DFT results

A surface Ru atom (bonded to 9 Ru, and to Cl and Hf of the adsorbate; 0.1 Å above the adsorbate-free surface's top heavy atom; one of 2 alike) beside the adsorbed product of the step HfCl4 → HfCl3* + Cl* on clean (0001) surface of ruthenium (0.99 nm⁻² coverage) was studied in RPBE ΔSCF on r2SCAN+rVV10 geometries (remark: its lab check passed, but had no case like this; the product may have lower forms), where its core-level Ru 3d5/2 binding energy (from the Fermi level, calibrated to one measured line) equals 279.73 eV and its core-level Ru 3d5/2 binding-energy shift (relative to the substrate's own line) equals -0.26 eV.

A surface Ru atom (bonded to 6 Al and 4 Ru, and to O of the adsorbate; 0.1 Å above the adsorbate-free surface's top heavy atom) beside intact adsorbed MoOCl4 on clean RuAl(110) (1.00 nm⁻² coverage) was studied in r2SCAN ΔSCF on r2SCAN+rVV10 geometries (remark: its lab check passed, but had no case like this; its calibration, in a metal, may not carry over; at best metastable, as a reacted form is lower), where its core-level Ru 3d5/2 binding energy (from the Fermi level, calibrated to one measured line) equals 278.98 eV.